Calculations on a ferroelectric o-phase (Pca21) ZrO₂ (001) layer between two grounded Cu (111) contacts (monodomain ferroelectric 8 cation layers thick, fcc Cu strained to be commensurate with it, sharp interfaces, zero of polarization at cubic fluorite) with r2SCAN+rVV10 (remark: not checked against measurements) yield a minimum in-plane principal strain applied to the electrode to match the film (positive for tension) of -4.4 % and a max. principal electrode strain for lattice matching to the film (tensile > 0) of 1.1 %.

Calculations on the dissociative (e,2e) reaction of gas-phase TeO₂F₂ leading to neutral TeO₂F and the F⁺ ion with PBE0-D3(BJ)//ωB97X-D3(BJ) (remark: not checked against measurements) yield a reaction threshold energy from thermochemistry at 0 K of 20.67 eV.

Calculations on an O atom (of a hydroxyl; neighbours Zn at 1.97 Å (which has 4 O), Zn at 2.17 Å (4 O), In at 2.20 Å (5 O); H at 0.970 Å; 0.97 Å from the defect) at interstitial H (charge +1; as a hydroxyl; nearest metals Zn at 2.4 Å, In at 2.6 Å, Zn at 2.6 Å, Zn at 2.8 Å and In at 2.9 Å) in amorphous InGaZnO4 of low density (5.24 g/cm³) with r2SCAN with half a core hole (remark: such values missed their lab check; a learned potential made the glass) yield a shift in the O K-edge absorption threshold with respect to the same atom without the defect of 2.75 eV and an O K-edge NEXAFS centroid shift referenced to the same atom without the defect of 1.06 eV.

Calculations on TiCl4 adsorbed on bare MgO(100) (coverage 0.71 per nm², intact) with RPA+rSE@PBEsol//r2SCAN+rVV10 (remark: not checked against measurements; a bond of the surface opens) yield an adsorption energy E_ads (negative = exothermic) of -2.26 eV.